Calculated properties

When the (11-20) surface of In2GaAsSb2 (P3m1) (8.8 Å film) is calculated with PBE, the computed VBM–CBM gap is 0.76 eV.
We ran LDA on the (1 0 0) surface of ZnTl2GeSe4 (#121) (film 11.9 angstroms in thickness) and found that its computed VBM–CBM gap is 0.52 eV.
We ran PBEsol on a two-dimensional crystal of MoTa3S8 and found that its computed VBM–CBM gap is 0.00 eV.
When a (0001)-oriented film of Co3Ta (approximately 10 Å thick, with Al on the outermost Co sites) is calculated with PBEsol, the computed VBM–CBM gap is 0.00 eV.